Calculated properties

[r2SCAN meta-GGA] amorphous In-Zn oxide (In:Zn = 1:1), In atom (bonded to 5 O; 3.03 Å from the defect) at an O vacancy holding two H (charge +2; as one H on metal and a hydroxyl; the missing O was bonded to 3 In; nearest metals In at 1.9 Å, In at 2.3 Å, In at 2.7 Å, Zn at 3.3 Å and Zn at 3.4 Å) (remark: such values missed their lab check, which had only other elements; a learned potential made the glass; includes a lasting rearrangement of the glass): ¹¹⁵In quadrupole coupling C_Q (eQV_zz/h) = -349 MHz, electric field gradient asymmetry parameter = 0.75
[harmonic transition-state theory on rev-vdW-DF2] Si₃H₈* dissociation to SiH₃SiHSiH₃* + H* on the (111) face of Si-terminated NiSi₂ carrying 5.2 CH₂CHCH₂ per nm², cell cross-section 1.15 nm^2 (remark: this method missed its lab check on clean surfaces' barriers; the layer has a lower arrangement that the search missed; the surface itself rearranges; the layer rearranges into a lower form than its reference; the search may have missed a lower arrangement of the layer; the barrier may be too low, as DFT didn't follow the whole path): base-10 logarithm of the reaction probability per incident gas molecule at 300 °C, if not blocked by the layer = -13.2
[HSE06 on r²SCAN geometries] gallium mononitride (GaN) in P6₃mc, No. 186, ordered alloy with Si substituting for 1 of 8 Ga atoms, hexagonal wurtzite, P3m1-symmetric Ga₇SiN₈ cell with no net charge, stretched along [0001], free of lateral and shear stress (remark: not checked against measurements; earlier instabilities weren't tested): ideal tensile strength estimated at the r2SCAN peak strain = 23.9 GPa
[DFT (PBEsol)] single manganese adatom at a close-packed step of Ta(110) (remark: functionals disagree on its spin): E_step − E_terrace (adatom at the lower step edge) = -0.743 eV
[binary-encounter-Bethe (BEB) theory on Hartree-Fock orbitals with an ωB97M-V threshold] gaseous SnF4(NMe3), name: tetrafluoro(trimethylamine)tin (remark: this method missed its lab check): peak value of the total electron ionisation cross-section Q_ion = 15.4 Å²
[PBEsol on HSE06 geometries] aluminium nitride (AlN), Zr_Al–C_N, charge +1, spin 1/2, about C3v symmetry, nucleus: C with 3 Al at 1.97 Å and 1 Zr at 2.10 Å, part of the defect and with the most spin: A_iso(¹³C) = 48.8 MHz, dipolar part of the ¹³C hyperfine interaction, (A∥ − A_iso)/2 = 51.6 MHz, spin density integrated over the atom's Voronoi cell = 0.571 electrons
[LAK on r²SCAN geometries] amorphous Ga-Zn mixed oxide with a molar Ga-to-Zn ratio of 1:2, O atom (bonded to 3 Ga and 1 Zn; 3.72 Å from the defect) at interstitial H (charge +1; as a hydroxyl; nearest metals Ga at 2.4 Å, Zn at 2.4 Å, Zn at 2.5 Å, Zn at 2.9 Å and Zn at 3.0 Å) (remark: such values missed their lab check; a learned potential made the glass; includes a lasting rearrangement of the glass; the sign means little, as η is near 1): ¹⁷O quadrupole coupling C_Q (eQV_zz/h) = -3.04 MHz
[PBEsol ΔSCF on HSE06 geometries] a-ZrO₂-coated a-Al₂O₃, O atom (bonded to 2 Zr at 1.94 to 1.96 Å with an angle of 164°; 2.5 Å from the defect's centre; 3.3 Å into the amorphous ZrO2 from the interface) at an O vacancy (charge +1; spin moment 1 μB; 5.7 Å into the amorphous ZrO2 from the interface) in a stack (remark: atoms' shifts narrowly missed their lab check; one small model of the interface): O 1s binding energy shift due to initial-state effects, relative to the line averaged over the interior of the amorphous ZrO₂ before the defect is introduced = 0.06 eV, core-hole relaxation contribution to the O 1s chemical shift vs. the defect-free a-ZrO₂ interior average = -0.03 eV
[r²SCAN on r²SCAN+rVV10 geometries] amorphous SiBCN with 8% H (modelled as Si28B24N54C8H10), reaction B-C + CH3OH → B-OCH3 + H-C of one molecule with one B-C bond, at one 1.42 Å bond picked for a low product, with the attacked B bonded to 1 N and 1 C, and the leaving C to 1 B and 2 Si at angles of 117° and 125° to the bond (remark: the same calculation in r2SCAN+rVV10 missed its lab check on reaction energies; the glass is a bond-switching model; this glass's gap and easiest reactions may be those of defects; the molecule splits at another bond first; the attacked bond doesn't fully break): energy of the product minus that of the free molecule plus the empty glass = -1.82 eV
[PBEsol ΔSCF on HSE06 geometries] Si₃N₄-covered Si(001), N atom (bonded to 3 Si at 1.74 to 1.79 Å; 2.7 Å from the defect's centre; 0.4 Å into the Si from the interface) at an N vacancy with added 2 F (charge 0; spin moment 1 μB; at the interface) in a stack (remark: atoms' shifts narrowly missed their lab check; one small model of the interface): initial-state contribution to the N 1s core-level shift relative to the same atom without the defect = -0.07 eV, core-hole screening contribution to the N 1s shift with respect to the same atom in the absence of the defect = 0.07 eV
[r²SCAN+rVV10 with PBEsol's Born charges and ε∞] Ruddlesden-Popper Sr₅Ti₄O₁₃ with 2 K_Sr + 2 Ta_Ti in a supercell of 2 formula units, lowest-energy arrangement found, stress-free, space group C2, axes of the ideal Ruddlesden-Popper cell with a ≤ b, single domain at 0 K, clamped strain (remark: this method missed its lab check; functionals disagree over twofold along one direction; the cell is polar, so this may be a frozen ferroelectric's response): static relative permittivity εr (lowest principal value) = 24.7, intermediate principal value of the static permittivity tensor = 199, largest eigenvalue of the static dielectric tensor = 205
[rev-vdW-DF2] I-elimination step cyclo[C(CH₂CH₃)(SiI)CHCHCHCH]* → cyclo[C(CH₂CH₃)(Si)CHCHCHCH]* + I* on a CoSi₂(110) slab with Co/Si termination (remark: not checked against measurements): ΔEr (each adsorbed species calculated separately) = -0.26 eV
[PBEsol on r²SCAN geometries] cubic niobium(IV) carbide (NbC) in Fm3̄m, No. 225, vacancy-mediated migration of antimony, substitutional on the C site, paired with V_C (remark: not checked against measurements; the ideal crystal is unstable in this method; activation energies built on it missed their lab check): migration barrier in all three dimensions = 3.15 eV, energy of the highest solute–vacancy exchange transition state above the lowest-energy solute–vacancy pair = 2.96 eV
[DD-PBE0 on HSE06 geometries] monoclinic zirconium oxide, Sc_Zr–N_O, charge +1, spin 1/2, on the O site with 3 Zr at a mean 2.09 Å, about C1 symmetry, nucleus: Zr with 6 O at 2.06 to 2.27 Å and 1 N at 2.25 Å, 2.25 Å from the atom with the most spin (remark: the isotropic part is numerically unsure by about 3 MHz; the isotropic part lacks core polarization): a_iso(⁹¹Zr) = 10.6 MHz
[r²SCAN+rVV10] perovskite CaTiO3 with 1 Ba for Ca and 1 Hf for Ti in 8 formula units, one quasi-random cell, stress-free, space group P1 (remark: not checked against measurements): average Hf bond length = 2.056 Å, d_min of Hf bonds = 2.016 Å, Hf effective coordination number = 5.9, largest deviation of Hf from its ideal lattice site = 0.10 Å, largest deviation of O from its ideal lattice site = 0.51 Å
[ωB97M-V//r²SCAN+rVV10] SrF₂(s) in Fm-3m, etch reaction SrF2(s) + 2 NH3(g) → Sr(NH2)2(g) + 2 HF(g) (remark: only r2SCAN+rVV10 has a lab check's verdict): overall ΔE per removed atom = 7.95 eV
[r²SCAN with semicore states] amorphous In-Ga-Zn oxide (In:Ga:Zn = 2:3:1), Ga atom (bonded to 4 O at 1.81 to 1.89 Å) (the highest in coupling of 3 such), defect-free, quenched sample 4 (remark: such values missed their lab check; a learned potential made the glass): C_Q(⁷¹Ga) = -14.3 MHz
[r²SCAN+rVV10] 6-cation-layer unsupported (101) slab of polar Pmn2_1 HfO₂, Miller indices referred to the 3.4 × 5.1 × 3.8 Å cell, 1 H₂O per face per 26 Å² surface cell, face labels follow the polarization of the film as cut (remark: not checked against measurements; the film left that phase as it relaxed, and what it became depends on the search): interlayer relaxation between cation layers 1 and 2 relative to the bulk (numbered from the positive polar surface) = 3.0 %, interlayer relaxation between cation layers 2 and 3 relative to the bulk (numbered from the positive polar surface) = 2.7 %, interlayer relaxation between cation layers 3 and 4 relative to the bulk (numbered from the positive polar surface) = 2.4 %, interlayer relaxation between cation layers 4 and 5 relative to the bulk (numbered from the positive polar surface) = 2.5 %, interlayer relaxation between cation layers 5 and 6 relative to the bulk (numbered from the positive polar surface) = 1.9 %
[r²SCAN+rVV10] Si(100)-2×1 slab with one OH on every dimer atom on one side of the row and one H on every dimer atom on the other, reaction O-H* + ZrCp(NMe2)3 → O-Zr(C5H5)(NMe2)2* + HNMe2 (first ligand exchange), slab area 1.18 nm² per cell: new Zr-O bond length in the product = 1.98 Å
[RPBE//r²SCAN+rVV10] HfF4(-111), reaction Hf(OCH3)2* + F* + Si(CH3)3(OCH3)(g) → Hf(OCH3)3* + SiF(CH3)3(g) at a top Hf atom (originally bonded to 6 F), 1.78 nm² cell (remark: not checked against measurements; a state may be metastable): reaction energy of the ligand's uptake = -0.17 eV
[ωB97M-V/SMD//B3LYP-D4] the aqueous cleavage of the Si-Ge bond of SiH3-GeH3 (a cluster model of SiGe) by water (helped by NH3), 3 further explicit waters, etchant at 1 mol/L, direct path with no adduct (remark: this method missed its lab check): electronic energy change on forming the reactant complex from the isolated reactants = -21.7 kJ/mol, electronic energy of the first transition state relative to the separated reactants (Si-O forms, Si-Ge breaks and H transfer) = 37.2 kJ/mol, electronic energy change from the separated reactants to the intermediate in which the bond is broken and the central atom bears a new group = -13.9 kJ/mol, relative electronic energy of TS2 (H transfer, separated reactants as zero) = 5.4 kJ/mol, electronic energy of the product complex relative to the isolated reactants = -80.8 kJ/mol
[RPBE//rev-vdW-DF2] the reaction IrCp(CO)2* + O* → Ir(CO)2* + cyclo[CH(O)CHCHCHCH]* on Ir(100) (remark: an adsorbate's ring lies on the surface, and has nearly left its metal; a much lower path may exist): transition-state energy relative to the separately adsorbed reactants = 1.48 eV
[r2SCAN meta-GGA] low-density non-crystalline InGaZnO₄ (mass density 4.75 g/cm³), O atom (neighbours In at 2.00 Å (which has 4 O), In at 2.02 Å (4 O); 1.95 Å from the defect) with the most spin in its sphere at an O vacancy holding one H (charge 0; as H on metal; the missing O was bonded to 3 In; nearest metals In at 2.2 Å, In at 2.3 Å, In at 2.4 Å, Zn at 3.2 Å and In at 3.7 Å) (remark: not checked against measurements; a learned potential made the glass; it may ionize in a larger cell; this form is never the stable one in HSE06): contact hyperfine parameter for O-17 = -41.0 MHz, principal ¹⁷O HFCC (smallest in magnitude) = -6.0 MHz, intermediate-magnitude ¹⁷O A-tensor principal component = -7.0 MHz, principal ¹⁷O hyperfine coupling constant of largest magnitude = -110 MHz
[HSE06 + transition-state theory with r²SCAN prefactors] oxygen vacancy (V_O) in amorphous indium gallium oxide with In:Ga = 3:1, simulation cell of 180 atoms, sample ID 3 (remark: a learned potential made the glass; not checked against measurements): log₁₀ D_eff (cm² s⁻¹) at 100 °C, accounting for trapping in charge state 0, with the Fermi level at the conduction-band minimum = -18.5
[RPBE] Ir self-diffusion along the coincidence interface of Ir(111) with Ti-terminated TiN(111), 16:13 coincidence cell, rotation angle 13.9°, TiN strained by 0.8% and 0.8% (remark: the same calculation in r2SCAN missed its lab check; an idealized interface; metastable, as the host can rebuild around the defect): formation energy of an Ir vacancy, E_f^vac = 1.14 eV
[r²SCAN-D4//rev-vdW-DF2] solid Cu(C10H12NO)2 (C10H12NO has SMILES CC(C)N=c1cccccc1[O-]), P41212 molecular crystal, primitive cell of 4 formula units (remark: the same calculation in rev-vdW-DF2 missed its lab check on differences between like compounds): electronic sublimation energy (no vibrational corrections) = 146.4 kJ/mol, molar sublimation enthalpy Δ_subH_m(298 K) = 142.2 kJ/mol, change in D4 dispersion energy on sublimation (static, gas minus crystal) = 95.8 kJ/mol
[r²SCAN on r²SCAN+rVV10 geometries] OCH₃-terminated α-cristobalite SiO₂(101) (4.9 OCH₃/nm²), surface C atom (bonded to 3 H, and to C of the adsorbate; 0.2 Å above the adsorbate-free surface's top heavy atom) beside reacted CO (turned into C2H3O (with CH3 from the slab, on O)), surface coverage 0.61 nm⁻² (remark: other products may be lower): Bader effective charge of carbon in the ground state = -0.06 e, Bader charge of C with the core hole (hole charge included) = -1.12 e
[LAK on r²SCAN geometries] amorphous In-Ga-Zn oxide (In:Ga:Zn = 10:1:1), O atom (bonded to 3 In and 1 Ga at 1.86 to 2.41 Å), defect-free, quenched sample 5 (remark: such values missed their lab check; a learned potential made the glass): ¹⁷O quadrupole coupling C_Q (eQV_zz/h) = 3.48 MHz
[rev-vdW-DF2] HCOOH* dissociation to COOH* + H* on CO/Ru(0001) with 5.9 CO species/nm², cell cross-section 1.02 nm^2 (remark: this method missed its lab check on clean surfaces' barriers; the barrier may be too high, as the path starts above the reactants' lowest state; any barrier to entering the layer is left out): apparent activation energy relative to the gas-phase reactant = -0.49 eV
[LAK on r²SCAN geometries] Ga₂O₃ in the amorphous phase, O atom (neighbours Ga at 1.86 Å (which has 4 O), Ga at 1.88 Å (3 O), Ga at 1.95 Å (5 O); 2.89 Å from the defect) at an O vacancy holding one H (charge 0; as H on metal; the missing O was bonded to 3 Ga; nearest metals Ga at 1.7 Å, Ga at 2.5 Å, Ga at 2.7 Å, Ga at 3.2 Å and Ga at 3.7 Å) (remark: not checked against measurements; a learned potential made the glass; this form is never the stable one in HSE06): contact hyperfine parameter for O-17 = -80.1 MHz, principal ¹⁷O HFCC (smallest in magnitude) = -70.1 MHz, intermediate-magnitude ¹⁷O A-tensor principal component = -70.6 MHz, principal ¹⁷O hyperfine coupling constant of largest magnitude = -99.6 MHz
[ωB97M-V//r²SCAN+rVV10] N₂H₄ on fluorinated anatase TiO₂(101) (5.2 terminal and 5.2 bridging F per nm²), non-dissociative adsorption, θ = 0.86 nm⁻² (remark: not checked against measurements): adsorption energy (negative if bound) = -0.86 eV
[r2SCAN meta-GGA] Mo-site Cl substitution at the coincidence interface joining tetragonal MoSi₂(110) to TiN(001), Γ = 1/1.06 atoms/nm², 6:12 interface supercell, twisted by 1.7°, TiN lattice strained 2.7% and -3.8% (remark: this method missed its lab check; an idealized interface, with no sites tried inside the TiN; a lower, rearranged form on a fracture surface isn't counted): effect of solute on work of separation, per solute atom, Rice-Wang (positive = cohesion-enhancing, negative = embrittling), MoSi₂-side fracture surface carrying the solute = -2.00 eV, areal change in work of separation caused by the solute (negative if embrittling), solute on the MoSi₂ fracture surface = -0.30 J/m²